Simulation summary

formula	space group	system	method	electronic density of states near the Fermi level (within about 0.4 eV) [states/eV per atom]
Y10In3Sn3	P-62m	Zn substituting for Sn, 1 in 6	GGA-PBEsol	0.981
cubic MnCr2Ti	F-43m	vanadium substitutional on Cr (next to 4 Cr and 4 Ti), 1 of 16 replaced	HSE	0.635